r²SCAN+rVV10 run on GaN(0001), with three F for every four top Ga atoms, band of the Ga-F stretch of F bonded to Ga (3 modes per cell), 1.0 nm² supercell (remark: not checked against measurements; the slab has an unscreened polarization field) finished: IR intensity per cell with the field normal to the surface = 85 km/mol
PBEsol ΔSCF on r²SCAN geometries run on TiN(001)/m-HfO₂(010)/TiN(001) stack with 7.5 extra O atoms per nm², Ti atom (bonded to 2 O at 1.87 to 2.01 Å and 5 N at 2.09 to 2.40 Å; in the electrode's outer plane) in a stack (remark: atoms' shifts narrowly missed their lab check; one small model of the interface) finished: Ti 2p3/2 core-electron binding energy (CEBE) from the Fermi level, with one-line calibration to experiment = 456.55 eV, XPS binding-energy shift of Ti 2p referenced to the average line in the electrode's interior = 0.97 eV, initial-state Ti 2p binding-energy shift with respect to the average line position in the electrode interior = 0.81 eV, final-state contribution to the Ti 2p core-level shift relative to the mean line inside the electrode = 0.16 eV
r²SCAN+rVV10 run on clean RuO₂(110) with adsorbed MoCl₅, coverage 0.85 per nm², reacted: split into MoCl3 (on O and Ru) and 2 × Cl (on Ru), 2 Mo-Cl bonds opened (remark: this method missed its lab check; the slab's magnetism is unchecked; the slab's magnetism is probably much exaggerated; other products may be lower) finished: energy change on reactive adsorption of the gas-phase molecule (negative if exothermic) = -4.17 eV
RPBE//rev-vdW-DF2 run on TiI₂(ads) on Si-terminated TiSi₂(111), C54 phase (remark: the same calculation in rev-vdW-DF2 missed its lab check) finished: E_f [reference phases: Ti(s), HI(g), H₂(g)] = -3.11 eV
ωB97M-V//r²SCAN+rVV10 run on F2 adsorbed on fluorinated wurtzite ZnO(10-10), with 11.9 F per nm², coverage 0.75 per nm², intact (remark: not checked against measurements; the surface is metastable, as it has a lower form; at best metastable, as a reacted form is lower in r2SCAN+rVV10) finished: binding energy to the surface (negative if bound) = -0.16 eV
optB88-vdW//r²SCAN+rVV10 run on clean (110) surface of molybdenum, reaction RuCp2 → C10H9Ru* + H* (by C-H scission; RuCp2 = bis(cyclopentadienyl)ruthenium), 1.12 nm² surface unit cell (remark: r2SCAN+rVV10 missed its lab check on barriers; crowded by its periodic images) finished: saddle-point energy relative to the isolated reactants = -2.75 eV
GGA-PBEsol run on W self-adatom on W(110) with 25 at.% Bi in the outermost layer (remark: not checked against measurements; the adatom is metastable, as it's lower once it enters or rearranges the surface; it may sink or react before it hops; the added element's arrangement is assumed) finished: adatom–substrate atom exchange barrier = 0.770 eV
DFT-LDA run on Ca-doped tetragonal (P42/nmc) HfO₂ with Ca on 3.12% of cation sites and compensating vacancies on 1.56% of O sites, in-plane lattice fixed to the polar phase's (111) plane at -3% biaxial strain, most stable orientation of this phase, one Hf₃₁CaO₆₃ special quasirandom structure (remark: the same calculation in r2SCAN+rVV10 missed its lab check; the tetragonal cell is distorted, and is tetragonal only on average) finished: total energy difference with respect to the Pca2_1 ferroelectric film = -27.2 meV per formula unit